We ran SevenNet-l3i5 (machine-learned potential) on Cs4MoWO4S4 (C2) and found that its Voigt–Reuss–Hill shear modulus is 4.02 GPa, its Hill Young's modulus E_H is 10.60 GPa, its highest phonon frequency at q = 0 for the cell used in the calculation is 906.3 cm-1, its mixing energy relative to Cs₂MoO₂S₂ and Cs₂WO₂S₂ in the C2/c structure is 0.846 meV atom⁻¹, its Hill-averaged Poisson ratio is 0.319 and its polycrystalline P-wave velocity is 2.034 km s⁻¹.
We ran PBEsol on CaSb2TiO6 (R3) and found that its Voigt–Reuss–Hill shear modulus is 19.88 GPa, its Hill Young's modulus E_H is 52.50 GPa, its elastic tensor component C11 is 121.3 GPa, its elastic tensor component C12 is 86.36 GPa, its elastic tensor component C13 is 14.18 GPa and its elastic tensor component C33 is 49.33 GPa.
We ran PET-OMAD-S (machine-learned potential) on W2NbSi6 (Fmmm) and found that its Voigt–Reuss–Hill shear modulus is 148.0 GPa, its Hill Young's modulus E_H is 354.6 GPa, its Hill-averaged Poisson ratio is 0.198, its polycrystalline P-wave velocity is 6.811 km s⁻¹, its polycrystalline transverse sound velocity is 4.181 km s⁻¹ and its θ_D from the mean sound velocity is 574.0 K.
When kesterite Cu₂CdGeS₄ (I4̄) is calculated with PET-OMat-S (machine-learned potential), the Voigt–Reuss–Hill shear modulus is 27.42 GPa, the Hill Young's modulus E_H is 72.45 GPa, the elastic tensor component C11 is 89.58 GPa, the elastic tensor component C12 is 54.70 GPa, the elastic tensor component C13 is 57.10 GPa and the elastic tensor component C33 is 91.19 GPa.
When In8P7As (P3m1) is calculated with PET-OMat-S (machine-learned potential), the Voigt–Reuss–Hill shear modulus is 30.35 GPa, the Hill Young's modulus E_H is 77.09 GPa, the elastic tensor component C11 is 98.85 GPa, the elastic tensor component C12 is 39.98 GPa, the elastic tensor component C13 is 27.37 GPa and the elastic tensor component C33 is 116.2 GPa.
When trigonal MgHg₃Se₃Te (P3m1) is calculated with MACE-MPA-0 (machine-learned potential), the Voigt–Reuss–Hill shear modulus is 13.90 GPa, the Hill Young's modulus E_H is 37.24 GPa, the elastic tensor component C11 is 59.44 GPa, the elastic tensor component C12 is 33.76 GPa, the elastic tensor component C13 is 25.19 GPa and the elastic tensor component C33 is 61.35 GPa.
When HfSi3C4 (P-4m2) is calculated with SevenNet-0 (machine-learned potential) (remark: doubtful: the cell is unstable against strain in DFT), the Voigt–Reuss–Hill shear modulus is 72.81 GPa, the Hill Young's modulus E_H is 195.1 GPa, the elastic tensor component C11 is 360.0 GPa, the elastic tensor component C12 is 72.38 GPa, the elastic tensor component C13 is 167.6 GPa and the elastic tensor component C33 is 293.8 GPa.
We ran PET-OMAD-S (machine-learned potential) on CuAu-ordered CuInS2 (P-4m2) and found that its Voigt–Reuss–Hill shear modulus is 23.48 GPa, its Hill Young's modulus E_H is 63.62 GPa, its ΔE relative to I4̄2d is 0.95 meV atom⁻¹, its Hill-averaged Poisson ratio is 0.355, its polycrystalline P-wave velocity is 4.638 km s⁻¹ and its polycrystalline transverse sound velocity is 2.201 km s⁻¹.
We ran BEEF-vdW on hexagonal ZrMoSe₄ (P6̄m2) and found that its Voigt–Reuss–Hill shear modulus is 13.09 GPa, its Hill Young's modulus E_H is 33.46 GPa, its elastic tensor component C11 is 112.9 GPa, its elastic tensor component C12 is 43.00 GPa, its elastic tensor component C13 is 2.42 GPa and its elastic tensor component C33 is 14.48 GPa.
When tetragonal V₈SiGe₃ (P422) is calculated with MACE-MPA-0 (machine-learned potential), the Voigt–Reuss–Hill shear modulus is 57.61 GPa, the Hill Young's modulus E_H is 152.6 GPa, the elastic tensor component C11 is 224.0 GPa, the elastic tensor component C12 is 143.6 GPa, the elastic tensor component C13 is 94.42 GPa and the elastic tensor component C33 is 203.4 GPa.
When tetragonal LaYV₂O₈ (I4̄m2) is calculated with SevenNet-0+D3(BJ) (machine-learned potential), the Voigt–Reuss–Hill shear modulus is 36.01 GPa, the Hill Young's modulus E_H is 98.16 GPa, the highest phonon frequency at q = 0 for the cell used in the calculation is 871.4 cm-1, the mixing energy relative to LaVO₄ and YVO₄ in the I41/amd structure is 13.25 meV atom⁻¹, the Hill-averaged Poisson ratio is 0.363 and the polycrystalline P-wave velocity is 6.181 km s⁻¹.
We ran PET-MAD-S 1.6 (machine-learned potential) on rhombohedral PbSi₃Ge₄ (R3m) and found that its Voigt–Reuss–Hill shear modulus is 36.14 GPa, its Hill Young's modulus E_H is 91.51 GPa, its elastic tensor component C11 is 115.7 GPa, its elastic tensor component C12 is 40.06 GPa, its elastic tensor component C13 is 35.94 GPa and its elastic tensor component C33 is 132.0 GPa.
We ran PET-OMat-S (machine-learned potential) on Ba2InSn3 (Cm) and found that its Voigt–Reuss–Hill shear modulus is 14.63 GPa, its Hill Young's modulus E_H is 37.72 GPa, its Hill-averaged Poisson ratio is 0.289, its polycrystalline P-wave velocity is 2.878 km s⁻¹, its polycrystalline transverse sound velocity is 1.567 km s⁻¹ and its θ_D from the mean sound velocity is 159.6 K.
We ran Stillinger-Weber (force field) on CdHg2TeSSe (P21) and found that its Voigt–Reuss–Hill shear modulus is 21.55 GPa, its Hill Young's modulus E_H is 56.87 GPa, its highest phonon frequency at q = 0 for the cell used in the calculation is 341.6 cm-1, its mixing energy relative to CdHg₂S₂Se and CdHg₂Te₂Se in the Cmc21 structure is 5.681 meV atom⁻¹, its Hill-averaged Poisson ratio is 0.319 and its polycrystalline P-wave velocity is 3.344 km s⁻¹.
We ran PBEsol on monoclinic NiV₂O₆ (C2/m) and found that its Voigt–Reuss–Hill shear modulus is 25.84 GPa, its Hill Young's modulus E_H is 68.37 GPa, its highest spin moment of any atom is 1.461 μB, its Hill-averaged Poisson ratio is 0.323, its polycrystalline P-wave velocity is 5.062 km s⁻¹ and its polycrystalline transverse sound velocity is 2.588 km s⁻¹.
We ran PET-OMat-S (machine-learned potential) on tetragonal WZn₂Ga (P4/mmm) and found that its Voigt–Reuss–Hill shear modulus is 41.08 GPa, its Hill Young's modulus E_H is 112.2 GPa, its elastic tensor component C11 is 174.4 GPa, its elastic tensor component C12 is 129.0 GPa, its elastic tensor component C13 is 128.5 GPa and its elastic tensor component C33 is 148.3 GPa.